1. YbI2 [P-3m1, no. 164], at 300 K: r2SCAN+rVV10 phonon frequency at which cumulative κ_lat reaches 50% of the total 29 cm⁻¹, phonon frequency at which cumulative κ_lat reaches 90% of the total 53 cm⁻¹
2. BaTe3 [P-42_1m, no. 113], at 300 K: r2SCAN+rVV10 phonon frequency at which cumulative κ_lat reaches 50% of the total 32 cm⁻¹, phonon frequency at which cumulative κ_lat reaches 90% of the total 76 cm⁻¹
3. skutterudite Sn3Ir2Se3 [R-3], at 300 K: r2SCAN meta-GGA phonon frequency at which cumulative κ_lat reaches 50% of the total 34 cm⁻¹, phonon frequency at which cumulative κ_lat reaches 90% of the total 67 cm⁻¹
4. OsSbTe [P2_1/c, no. 14], at 600 K: r2SCAN meta-GGA phonon frequency at which cumulative κ_lat reaches 50% of the total 71 cm⁻¹, phonon frequency at which cumulative κ_lat reaches 90% of the total 134 cm⁻¹
5. orthorhombic Dy2TiO5, at 300 K: r2SCAN meta-GGA phonon frequency at which cumulative κ_lat reaches 50% of the total 51 cm⁻¹, phonon frequency at which cumulative κ_lat reaches 90% of the total 142 cm⁻¹
6. AgFe(CO3)2 [R-3, no. 148], at 300 K: r2SCAN+U phonon frequency at which cumulative κ_lat reaches 50% of the total 57 cm⁻¹, phonon frequency at which cumulative κ_lat reaches 90% of the total 192 cm⁻¹
7. ScOF [P21/c], at 300 K: r2SCAN meta-GGA phonon frequency at which cumulative κ_lat reaches 50% of the total 103 cm⁻¹, phonon frequency at which cumulative κ_lat reaches 90% of the total 317 cm⁻¹
8. Li4Sr3Ge2N6 [C2/m, no. 12], at 300 K: r2SCAN meta-GGA phonon frequency at which cumulative κ_lat reaches 50% of the total 67 cm⁻¹, phonon frequency at which cumulative κ_lat reaches 90% of the total 262 cm⁻¹
9. La3NiInS7 [P6_3, no. 173], at 300 K: r2SCAN meta-GGA phonon frequency at which cumulative κ_lat reaches 50% of the total 31 cm⁻¹, phonon frequency at which cumulative κ_lat reaches 90% of the total 77 cm⁻¹
10. SrGeV2O8 [C2/c, no. 15], at 300 K: r2SCAN meta-GGA phonon frequency at which cumulative κ_lat reaches 50% of the total 50 cm⁻¹, phonon frequency at which cumulative κ_lat reaches 90% of the total 320 cm⁻¹
11. Zn3BeTe4 [I-42m, no. 121], at 600 K: r2SCAN+rVV10 phonon frequency at which cumulative κ_lat reaches 50% of the total 32 cm⁻¹, phonon frequency at which cumulative κ_lat reaches 90% of the total 77 cm⁻¹
12. SrRh2(P2O7)2 [P-1], at 600 K: r2SCAN meta-GGA phonon frequency at which cumulative κ_lat reaches 50% of the total 64 cm⁻¹, phonon frequency at which cumulative κ_lat reaches 90% of the total 342 cm⁻¹
13. Ga8BiAs7 [F-43m, no. 216], at 300 K: r2SCAN meta-GGA phonon frequency at which cumulative κ_lat reaches 50% of the total 48 cm⁻¹, phonon frequency at which cumulative κ_lat reaches 90% of the total 113 cm⁻¹
14. Sr3V2H2O5 [Immm, no. 71], at 300 K: r2SCAN meta-GGA phonon frequency at which cumulative κ_lat reaches 50% of the total 69 cm⁻¹, phonon frequency at which cumulative κ_lat reaches 90% of the total 285 cm⁻¹
15. Zn4BeS5 [I-4m2, no. 119], at 300 K: r2SCAN meta-GGA phonon frequency at which cumulative κ_lat reaches 50% of the total 50 cm⁻¹, phonon frequency at which cumulative κ_lat reaches 90% of the total 100 cm⁻¹
16. PdPtS2 [Pmmm, no. 47], at 600 K: r2SCAN meta-GGA phonon frequency at which cumulative κ_lat reaches 50% of the total 67 cm⁻¹, phonon frequency at which cumulative κ_lat reaches 90% of the total 133 cm⁻¹
17. Ca3Cu2Zn2P4 [P-3m1, no. 164], at 600 K: r2SCAN meta-GGA phonon frequency at which cumulative κ_lat reaches 50% of the total 71 cm⁻¹, phonon frequency at which cumulative κ_lat reaches 90% of the total 134 cm⁻¹
18. Ti2Ru3As2 [R3m, no. 160], at 600 K: r2SCAN meta-GGA phonon frequency at which cumulative κ_lat reaches 50% of the total 93 cm⁻¹, phonon frequency at which cumulative κ_lat reaches 90% of the total 185 cm⁻¹
19. RhSbTe [P2_13, no. 198], at 300 K: r2SCAN meta-GGA phonon frequency at which cumulative κ_lat reaches 50% of the total 66 cm⁻¹, phonon frequency at which cumulative κ_lat reaches 90% of the total 145 cm⁻¹
20. ScBr3 [R-3, no. 148], at 300 K: r2SCAN+rVV10 phonon frequency at which cumulative κ_lat reaches 50% of the total 35 cm⁻¹, phonon frequency at which cumulative κ_lat reaches 90% of the total 103 cm⁻¹
21. InAsS4 [I-4, no. 82], at 600 K: r2SCAN+rVV10 phonon frequency at which cumulative κ_lat reaches 50% of the total 36 cm⁻¹, phonon frequency at which cumulative κ_lat reaches 90% of the total 61 cm⁻¹
22. SrCa2As2 [P-3m1], at 300 K: r2SCAN+rVV10 phonon frequency at which cumulative κ_lat reaches 50% of the total 57 cm⁻¹, phonon frequency at which cumulative κ_lat reaches 90% of the total 114 cm⁻¹
23. BaCaCrF7 [P2/c, no. 13], at 300 K: r2SCAN+U phonon frequency at which cumulative κ_lat reaches 50% of the total 45 cm⁻¹, phonon frequency at which cumulative κ_lat reaches 90% of the total 209 cm⁻¹
24. Zr2MoO6 [P-1], at 600 K: r2SCAN+U phonon frequency at which cumulative κ_lat reaches 50% of the total 99 cm⁻¹, phonon frequency at which cumulative κ_lat reaches 90% of the total 263 cm⁻¹